Computed values

* KNiPS4 (P42/mnm): r2SCAN+rVV10 u_rms of K along c at 298 K 0.169 angstrom, rms vibrational amplitude of potassium in a direction perpendicular to c at 298 K 0.205 angstrom, u_rms of Ni along c at 298 K 0.148 angstrom, rms vibrational amplitude of nickel in a direction perpendicular to c at 298 K 0.145 angstrom, u_rms of P along c at 298 K 0.149 angstrom, rms vibrational amplitude of phosphorus in a direction perpendicular to c at 298 K 0.156 angstrom
* bismuth titanate (Cc): DFT-r2SCAN u_rms(Bi) along a at 298 K 0.106 angstrom, root-mean-square displacement of bismuth atoms along b at 298 K 0.096 angstrom, u_rms of Bi along c at 298 K 0.089 angstrom, u_rms(Ti) along a at 298 K 0.082 angstrom, root-mean-square displacement of titanium atoms along b at 298 K 0.072 angstrom, u_rms of Ti along c at 298 K 0.069 angstrom
* Ag2CuFeF7 (C2/c): r2SCAN+U u_rms(Ag) along a at 298 K 0.136 angstrom, root-mean-square displacement of silver atoms along b at 298 K 0.155 angstrom, u_rms of Ag along c at 298 K 0.150 angstrom, u_rms(Cu) along a at 298 K 0.099 angstrom, root-mean-square displacement of copper atoms along b at 298 K 0.107 angstrom, u_rms of Cu along c at 298 K 0.101 angstrom
* dolomite calcium magnesium carbonate: DFT-r2SCAN u_rms of O along c at 298 K 0.111 angstrom, rms vibrational amplitude of oxygen in a direction perpendicular to c at 298 K 0.089 angstrom
* Cu3TaTe3S (R3m): r2SCAN+rVV10 u_rms of S along c at 298 K 0.095 angstrom, rms vibrational amplitude of sulfur in a direction perpendicular to c at 298 K 0.103 angstrom
* CaZnOS (Pnma): DFT-r2SCAN u_rms(O) along a at 298 K 0.089 angstrom, root-mean-square displacement of oxygen atoms along b at 298 K 0.093 angstrom, u_rms of O along c at 298 K 0.087 angstrom, u_rms(S) along a at 298 K 0.087 angstrom, root-mean-square displacement of sulfur atoms along b at 298 K 0.084 angstrom, u_rms of S along c at 298 K 0.093 angstrom
* SrCaLaSbO6 (Pc): DFT-r2SCAN u_rms(La) along a at 298 K 0.076 angstrom, root-mean-square displacement of lanthanum atoms along b at 298 K 0.075 angstrom, u_rms of La along c at 298 K 0.075 angstrom, u_rms(Sb) along a at 298 K 0.056 angstrom, root-mean-square displacement of antimony atoms along b at 298 K 0.056 angstrom, u_rms of Sb along c at 298 K 0.055 angstrom
* SrZrGeO5 (C2/c): DFT-r2SCAN u_rms(Ge) along a at 298 K 0.065 angstrom, root-mean-square displacement of germanium atoms along b at 298 K 0.063 angstrom, u_rms of Ge along c at 298 K 0.074 angstrom, u_rms(O) along a at 298 K 0.099 angstrom, root-mean-square displacement of oxygen atoms along b at 298 K 0.085 angstrom, u_rms of O along c at 298 K 0.100 angstrom
* Rb3AsSe4 (Pnma): r2SCAN+rVV10 u_rms(Se) along a at 298 K 0.160 angstrom, root-mean-square displacement of selenium atoms along b at 298 K 0.158 angstrom, u_rms of Se along c at 298 K 0.156 angstrom
* calcium metaborate-I: DFT-r2SCAN u_rms(O) along a at 298 K 0.081 angstrom, root-mean-square displacement of oxygen atoms along b at 298 K 0.083 angstrom, u_rms of O along c at 298 K 0.135 angstrom
* La4O4Se2S (Amm2): DFT-r2SCAN u_rms(La) along a at 298 K 0.080 angstrom, root-mean-square displacement of lanthanum atoms along b at 298 K 0.071 angstrom, u_rms of La along c at 298 K 0.081 angstrom, u_rms(O) along a at 298 K 0.085 angstrom, root-mean-square displacement of oxygen atoms along b at 298 K 0.079 angstrom, u_rms of O along c at 298 K 0.097 angstrom
* La2OTe2 (Ibam): r2SCAN+rVV10 u_rms(La) along a at 298 K 0.105 angstrom, root-mean-square displacement of lanthanum atoms along b at 298 K 0.095 angstrom, u_rms of La along c at 298 K 0.085 angstrom, u_rms(O) along a at 298 K 0.105 angstrom, root-mean-square displacement of oxygen atoms along b at 298 K 0.110 angstrom, u_rms of O along c at 298 K 0.090 angstrom
* Zr3GaO (Cmcm): DFT-r2SCAN u_rms(O) along a at 298 K 0.074 angstrom, root-mean-square displacement of oxygen atoms along b at 298 K 0.072 angstrom, u_rms of O along c at 298 K 0.072 angstrom
* Sr6YGa(BO3)6 (R-3): DFT-r2SCAN u_rms of B along c at 298 K 0.073 angstrom, rms vibrational amplitude of boron in a direction perpendicular to c at 298 K 0.078 angstrom, u_rms of O along c at 298 K 0.084 angstrom, rms vibrational amplitude of oxygen in a direction perpendicular to c at 298 K 0.094 angstrom
* RbLi2Ga2(BO3)3 (P2/c): DFT-r2SCAN u_rms(O) along a at 298 K 0.130 angstrom, root-mean-square displacement of oxygen atoms along b at 298 K 0.091 angstrom, u_rms of O along c at 298 K 0.108 angstrom
* Cu2TiS3 (C2/m): DFT-r2SCAN u_rms(Cu) along a at 298 K 0.121 angstrom, root-mean-square displacement of copper atoms along b at 298 K 0.142 angstrom, u_rms of Cu along c at 298 K 0.120 angstrom, u_rms(Ti) along a at 298 K 0.088 angstrom, root-mean-square displacement of titanium atoms along b at 298 K 0.092 angstrom, u_rms of Ti along c at 298 K 0.094 angstrom
* Sr2ZnAsP (Cmc21): r2SCAN+rVV10 u_rms(Sr) along a at 298 K 0.099 angstrom, root-mean-square displacement of strontium atoms along b at 298 K 0.106 angstrom, u_rms of Sr along c at 298 K 0.111 angstrom, u_rms(Zn) along a at 298 K 0.092 angstrom, root-mean-square displacement of zinc atoms along b at 298 K 0.152 angstrom, u_rms of Zn along c at 298 K 0.142 angstrom
* Ca2TiO4 (Pnma): DFT-r2SCAN u_rms(Ca) along a at 298 K 0.089 angstrom, root-mean-square displacement of calcium atoms along b at 298 K 0.083 angstrom, u_rms of Ca along c at 298 K 0.080 angstrom, u_rms(Ti) along a at 298 K 0.077 angstrom, root-mean-square displacement of titanium atoms along b at 298 K 0.076 angstrom, u_rms of Ti along c at 298 K 0.061 angstrom
* Ag2In2TeS3 (C2): r2SCAN+rVV10 u_rms(Te) along a at 298 K 0.162 angstrom, root-mean-square displacement of tellurium atoms along b at 298 K 0.126 angstrom, u_rms of Te along c at 298 K 0.143 angstrom, u_rms(S) along a at 298 K 0.135 angstrom, root-mean-square displacement of sulfur atoms along b at 298 K 0.134 angstrom, u_rms of S along c at 298 K 0.134 angstrom
* MnGa2TeO8 (Cmmm): r2SCAN+U u_rms(Te) along a at 298 K 0.046 angstrom, root-mean-square displacement of tellurium atoms along b at 298 K 0.053 angstrom, u_rms of Te along c at 298 K 0.043 angstrom, u_rms(O) along a at 298 K 0.070 angstrom, root-mean-square displacement of oxygen atoms along b at 298 K 0.076 angstrom, u_rms of O along c at 298 K 0.059 angstrom
* AgGaO2 (I-42d): DFT-r2SCAN u_rms of Ag along c at 298 K 0.211 angstrom, rms vibrational amplitude of silver in a direction perpendicular to c at 298 K 0.137 angstrom, u_rms of Ga along c at 298 K 0.106 angstrom, rms vibrational amplitude of gallium in a direction perpendicular to c at 298 K 0.095 angstrom, u_rms of O along c at 298 K 0.129 angstrom, rms vibrational amplitude of oxygen in a direction perpendicular to c at 298 K 0.110 angstrom
* ordered ZnSn0.5Ge0.5N2 (Pmn21): DFT-r2SCAN u_rms(Ge) along a at 298 K 0.056 angstrom, root-mean-square displacement of germanium atoms along b at 298 K 0.058 angstrom, u_rms of Ge along c at 298 K 0.058 angstrom, u_rms(N) along a at 298 K 0.068 angstrom, root-mean-square displacement of nitrogen atoms along b at 298 K 0.067 angstrom, u_rms of N along c at 298 K 0.068 angstrom
* Mg4SnGe (R-3m): DFT-r2SCAN u_rms of Mg along c at 298 K 0.105 angstrom, rms vibrational amplitude of magnesium in a direction perpendicular to c at 298 K 0.108 angstrom, u_rms of Sn along c at 298 K 0.088 angstrom, rms vibrational amplitude of tin in a direction perpendicular to c at 298 K 0.095 angstrom, u_rms of Ge along c at 298 K 0.090 angstrom, rms vibrational amplitude of germanium in a direction perpendicular to c at 298 K 0.094 angstrom
* MgIrF6 (R-3): DFT-r2SCAN u_rms of Mg along c at 298 K 0.088 angstrom, rms vibrational amplitude of magnesium in a direction perpendicular to c at 298 K 0.093 angstrom, u_rms of Ir along c at 298 K 0.075 angstrom, rms vibrational amplitude of iridium in a direction perpendicular to c at 298 K 0.078 angstrom, u_rms of F along c at 298 K 0.116 angstrom, rms vibrational amplitude of fluorine in a direction perpendicular to c at 298 K 0.112 angstrom